{"formula": "Cs2SnP2Se6", "sg": "P21/c, no. 14", "xc": "DFT (PBE)", "heat of formation [eV per atom]": -0.6}
{"formula": "WOCl4", "sg": "I4", "expt.": "formation enthalpy -671.1 kJ/mol (298.15 K)", "xc": "HSE06+D3", "remark": "D3 may have made this false", "heat of formation [eV per atom]": -1.2}
{"formula": "CuSCN", "sg": "Pbca", "xc": "vdW-DF-cx", "heat of formation [eV per atom]": 0.2}
{"formula": "zirconia", "sg": "P42/nmc, no. 137", "expt.": "ZrO2 (phase not stated): formation enthalpy -258.2 kcal/mol, or -3.732 eV/atom (298 K)", "xc": "r²SCANh", "heat of formation [eV per atom]": -3.8}
{"formula": "La4FeSb2Se10", "sg": "Pbcm, no. 57", "xc": "r²SCAN0", "heat of formation [eV per atom]": -1.7}
{"formula": "ScSI", "sg": "Pmmn, no. 59", "xc": "r²SCAN0", "heat of formation [eV per atom]": -2.0}
{"formula": "CsTmCdTe3", "sg": "Cmcm", "xc": "BLYP", "heat of formation [eV per atom]": -1.1}
{"formula": "defect chalcopyrite cadmium thiogallate", "sg": "I-4, no. 82", "xc": "revTPSS", "heat of formation [eV per atom]": -0.7}
{"formula": "β-uranium trioxide", "sg": "P21, no. 4", "expt.": "formation enthalpy -1220 kJ/mol (β)", "xc": "r²SCAN+rVV10", "remark": "it relaxed far from the starting structure", "heat of formation [eV per atom]": -3.2}
{"formula": "B27 titanium monosilicide", "expt.": "formation enthalpy -39.2 kcal/mol (298 K)", "xc": "MS2", "heat of formation [eV per atom]": -0.7}
{"formula": "KOH", "sg": "P21/c", "expt.": "KOH (P21/m): formation enthalpy -424.7 kJ/mol (298 K)", "xc": "hybrid DFT (HSE06)", "heat of formation [eV per atom]": -1.3}
{"formula": "barium sulfate", "sg": "Pnma, no. 62", "expt.": "formation enthalpy -1465 kJ/mol (barite, 298 K)", "xc": "r²SCAN+D3", "heat of formation [eV per atom]": -2.5}